Calculated properties

Σ5 (310)[001] symmetric tilt coincidence-site-lattice boundary in CsCl-type NiAl with P occupying the Ni site, substitutional at the most open Ni site, one solute per 0.78 nm²
functional: r2SCAN meta-GGA
remark: not checked against measurements; the solute relaxes over 1 Å off that site
segregation energy E_seg (zero: solute substituting in bulk NiAl, negative: bound): -1.90 eV